Computed values

Crystal	System	Method	Remark	log₁₀ of the net reaction rate per surface site (s⁻¹) at 150 °C, side reactions ignored	log₁₀ of the net reaction rate per surface site (s⁻¹) at 250 °C, side reactions ignored	log₁₀ of the net reaction rate per surface site (s⁻¹) at 350 °C, side reactions ignored	log₁₀ of the net reaction rate per surface site (s⁻¹) at 450 °C, side reactions ignored
a-Al2O3 (7.2 OH/nm²)	reaction FC6H4NH2* → FC6H4NH2 at a full inhibitor layer of FC6H4NH2 (bound by FC6H4NH2 + OH* → C6H5NF* + H2O; 3.6 per nm²), in-plane cell area 1.11 nm²	transition-state theory on HSE06-D3(BJ)//r2SCAN+rVV10	r2SCAN+rVV10 missed its lab check on layers' densities and losses; no saddle was found; one patch of a glass that a learned potential made; the loss may only thin the layer; the slab has a lower form; with estimated vibrations	1.5	4.9	7.1	8.7